Calculated properties

The (110) surface plane of Mg-Ga compound MgGa2 (space group I4/mmm) (thickness t = 4.3 Å) was studied in r²SCAN+SOC (remark: doubtful), where its DOS near EF (about ±0.2 eV) equals 0.476 states/eV per atom.
the Mg-Ce-Cu compound MgCeCu2 (space group P6_3/mmc) was studied in GGA-PBEsol, where its DOS near EF (about ±0.2 eV) equals 1.877 states/eV per atom.
Within GGA-PBEsol, the Th-Au-In compound ThAu2In (space group Fm-3m) (remark: doubtful) is found to have a DOS near EF (about ±0.2 eV) of 0.439 states/eV per atom and a Fermi-surface average of vF of 8.357 10⁵ m/s.
Within r²SCAN, the (11-20) surface plane of MgLaNi2Si2 (magnesium lanthanum nickel silicide) (space group P-3m1) (thickness t = 6.1 Å) is found to have a DOS near EF (about ±0.2 eV) of 0.712 states/eV per atom.